| crystal | case | method | remark | energy relative to adsorbed O [eV] |
|---|---|---|---|---|
| interstitial oxygen just below the Co/Si-terminated (100) surface of CoSi | O adlayer at 5.1 at./nm² (4 at./cell), most weakly held atom buried at its energetically preferred site 2.15–4.3 Å down, rest of the layer still on the surface | rev-vdW-DF2 | this method missed its lab check on pure metals | 2.80 |
| O at a subsurface interstitial site of Pt(111) | O coverage 10.6 atoms/nm² (5 per cell), most weakly bound atom at its most stable subsurface site within 2.15 Å of the surface, the rest staying adsorbed | r2SCAN+rVV10 on rescaled rev-vdW-DF2 geometries | the same calculation in rev-vdW-DF2 missed its lab check on pure metals; the layer reconstructs the surface, and other reconstructions may be lower | 0.81 |
| O at a subsurface interstitial site of Cu(100) | O coverage 5.1 atoms/nm² (3 per cell), most weakly bound atom at its most stable subsurface site within 2.15 Å of the surface, the rest staying adsorbed | RPBE on rescaled rev-vdW-DF2 geometries | the same calculation in rev-vdW-DF2 missed its lab check on pure metals | 1.27 |
| Al-terminated θ-CuAl2(001) with subsurface interstitial O | O adlayer at 5.5 at./nm² (4 at./cell), most weakly held atom buried at its energetically preferred site 2.15–5 Å down, rest of the layer still on the surface | rev-vdW-DF2 | this method missed its lab check on pure metals | 1.01 |